Simulation summary

CHCHCCH adsorbed on Ir(100) was studied in rev-vdW-DF2, where its d_min(C–Ir), adsorbate C to surface Ir equals 2.01 angstrom, its internal C-H bond length of the adsorbate equals 1.10 angstrom and its longest C-C bond length in the adsorbate equals 1.49 angstrom.